First-principles data

| Formula | Space group | System | Method | Remark | Result |
|---|---|---|---|---|---|
| monoclinic (P21/c) HfO2 with Y on 6.25% of the cation sites and Ta on 6.25% of the cation sites | - | clamped to the polar phase's (001) plane at 0% biaxial strain, in its own lowest orientation, one quasi-random Hf28Y2Ta2O64 cell | r2SCAN+rVV10 | - | mean Bader charge of O -1.35 e |
| HfZrO4 | Pc | Ta on Hf's site next to a vacancy of O, an ordered alloy, in its lowest form at each charge | r²SCAN | not checked against measurements | lowest principal value of the elastic dipole (positive if it expands the crystal) (charge +3, Fermi level at the valence band top) -9.2 eV; middle principal value of the elastic dipole (positive if it expands the crystal) (charge +3, Fermi level at the valence band top) 0.4 eV; highest principal value of the elastic dipole (positive if it expands the crystal) (charge +3, Fermi level at the valence band top) 8.1 eV |